Computed values

Within DFT-r2SCAN, orthorhombic yttrium iron silicide YFeSi in No. 62 is found to have a net magnetic moment μ of 0.00 μB per atom. tetragonal LiIn2AlSb2Te2 in No. 113 was studied in r2SCAN+rVV10, where its cell volume per atom equals 32.1 Å³ per atom. CaBe2Ge2-type SmNi2As2 was studied in DFT-r2SCAN, where its cell volume per atom equals 16.2 Å³ per atom. rhombohedral europium(II) metaborate in No. 148 was studied in DFT-r2SCAN, where its ΔHf equals -2.84 eV per atom. orthorhombic cesium metaborate in No. 62 was studied in DFT-HSE06, where its theoretical energy band gap equals 5.47 eV. Within DFT-r2SCAN, a neutral N vacancy in ZnIn5Al3SnN10 in P1 (remark: unsure) is found to have a ΔM_tot per vacancy of 0.00 μB. the cubic tantalum beryllium silicide Ta3Be2Si (100) surface in No. 227 was studied in DFT-r2SCAN, where its surface energy equals 2.43 J/m². Within DFT-r2SCAN, monoclinic Ba2Ca3Si2N6 in No. 12 is found to have a cell volume per atom of 16.3 Å³ per atom. Within r2SCAN+rVV10, triclinic cesium lithium tin sulfide CsLiSnS3 in No. 2 is found to have a K0 of 17 GPa. Within DFT-r2SCAN, tetragonal Ca4ScSn3 intermetallic in No. 140 is found to have a ΔHf of -0.78 eV per atom. orthorhombic hafnium sulfide Hf3S4 in No. 65 was studied in DFT-r2SCAN, where its ΔHf equals -1.64 eV per atom. the orthorhombic barium silver indium telluride Ba2AgInTe3 (100) surface in No. 64 was studied in r2SCAN+rVV10 (remark: perhaps lowered by a distortion), where its surface energy equals 0.38 J/m².